Calculated properties

1. cubic Th₄Sn₃ [I4̄3d, no. 220], (100) surface plane: PBE surface energy per unit area 1.07 J/m²
2. orthorhombic Pd₄P [Cmmm, no. 65], (110) surface plane: r2SCAN work function 4.49 eV
3. cubic Ba₂PdSb [Fm3̄m, no. 225], (311) surface plane: r2SCAN surface energy per unit area 0.18 J/m²
4. orthorhombic Ni₂Sb [Pnma, no. 62], compare: mixture: LDA against the same mixture E(compound) − E(competing-phase mixture) in DFT-LDA 108 meV/atom
5. cubic Cu₂ZrGa [Fm3̄m, no. 225]: PBE V/N 15.2 Å³/atom
6. tetragonal Be₄SbTe₂I [I4̄2m, no. 121]: r2SCAN+rVV10 magnetic moment 0.00 μB per atom
7. tetragonal Zr₂As [I4/mmm, no. 139]: r2SCAN E_form -1.01 eV/atom
8. HS–Si–NH–Si–Br dimers at +0.5% strain: PBE strain and crowding energy E_strain+crowding 0.75 eV per dimer, IP 5.03 eV